## cubic GaZr$_{3}$ (Pm$\bar{3}$n)
r2SCAN meta-GGA results
4d orbital population per Zr atom (occupied states): 3.1
occupied Zr 4d band centre relative to E$_{F}$: -1.53 eV
4s orbital population per Ga atom (occupied states): 1.2
occupied Ga 4s band centre relative to E$_{F}$: -6.80 eV
4p orbital population per Ga atom (occupied states): 2.5
occupied Ga 4p band centre relative to E$_{F}$: -2.32 eV

## Y6MnSb2 (P-62m)
r2SCAN+rVV10 results
4d orbital population per Y atom (occupied states): 2.1
occupied Y 4d band centre relative to E$_{F}$: -1.73 eV
3d orbital population per Mn atom (occupied states): 5.5
occupied Mn 3d band centre relative to E$_{F}$: -3.15 eV
5s orbital population per Sb atom (occupied states): 1.5
occupied Sb 5s band centre relative to E$_{F}$: -9.99 eV